When Mn4GeSe8 in R-3m, #166 is calculated with r2SCAN + SOC, the μ_orb of Ge (spins ∥ a) is -0.004 μ_B.

When CePtGa in Pnma is calculated with DFT (r2SCAN), the Pt-site Vzz is 33.4 ×10²¹ V/m² and the asymmetry parameter η of the Pt EFG tensor is 0.07.

We ran r2SCAN + SOC on Pt6CoV2 in Fmmm, #69 and found that its magnetic anisotropy energy density is 4.31 MJ/m³ and its magnetocrystalline energy is 1.2 meV per magnetic atom.

When Ga2Au2Mg2Ca in R-3m, #166 is calculated with DFT (r2SCAN), the Au-site Vzz is 18.2 ×10²¹ V/m², the asymmetry parameter η of the Au EFG tensor is 0.00, the magnitude of CQ(Au) is 241 MHz and the highest zero-field quadrupole resonance frequency of the Au nuclei is 120 MHz.

When PaU2S6 in Immm is calculated with DFT (r2SCAN), the Pa 6d orbital occupancy per atom is 2.5, the Pa 5f orbital occupancy per atom is 1.7, the occupied Pa 5f band center relative to the Fermi level is -2.51 eV, the U 6d orbital occupancy per atom is 2.1, the U 5f orbital occupancy per atom is 3.0 and the occupied U 5f band center relative to the Fermi level is -0.76 eV.

When 193Ir Mössbauer spectroscopy of IrRuO4 in Cmmm, #65 is calculated with DFT (r2SCAN), the electric quadrupole splitting at the iridium nucleus is -2.37 mm/s, the Ir-site Vzz is -14.0 ×10²¹ V/m² and the asymmetry parameter η of the Ir EFG tensor is 0.79.

When 197Au Mössbauer spectroscopy of AuNbTiHf in P4mm, #99 is calculated with DFT (r2SCAN), the electric quadrupole splitting at the gold nucleus is -3.00 mm/s, the Au-site Vzz is -28.3 ×10²¹ V/m² and the asymmetry parameter η of the Au EFG tensor is 0.00.

We ran HSE06 + SOC on ordered Sr0.8Ca0.2Te in I4/mmm, #139 and found that its σa/τ (undoped, 900 K) is 1.7e-05 ×10¹⁸ per Ω m s and its c-axis electrical conductivity per relaxation time σ/τ of the undoped material at 900 K is 1.3e-05 ×10¹⁸ per Ω m s.